DFT results

DFT (PBEsol) gives a (110)-oriented film of intermetallic Mg<sub>2</sub>Sc<sub>3</sub>Ni<sub>2</sub> (≈11-Å-thick layer with the outermost Mg substituted by In, indices in the ordered crystal's lattice basis) a density of states within about 0.2 eV of the Fermi energy of 1.012 states/eV per atom, an electron spin polarization in an energy window around E<sub>F</sub> of 2.31 % and a largest single-site spin moment (m<sub>max</sub>) of 0.145 μB.

r2SCAN meta-GGA gives a neutral La antisite on the Zn site in intermetallic LaNi<sub>4</sub>Zn<sub>2</sub> (I4/mmm) (supercell of 28 atoms) an average outward displacement of the defect's nearest neighbors of 0.157 Å and a largest atomic shift in the host crystal of 0.195 Å.

DFT (PBEsol) predicts that Al4NiIrRu4 (P4mm) has a density of states within about 0.2 eV of the Fermi energy of 0.803 states/eV per atom, a Hill-averaged shear modulus G<sub>H</sub> of 111.0 GPa, a Hill Young's modulus E<sub>H</sub> of 287.1 GPa, a c<sub>11</sub> of 332.0 GPa, a c<sub>12</sub> of 170.6 GPa and a c<sub>13</sub> of 192.1 GPa.

r2SCAN meta-GGA gives a Cr dopant on a Mo site in sodium hexachloromolybdate(III) (Na<sub>3</sub>MoCl<sub>6</sub>) (P-31c) (1 in every 4 substituted) a total spin moment m<sub>s</sub> of the cell of 12 μB and a largest single-site spin moment (m<sub>max</sub>) of 2.838 μB.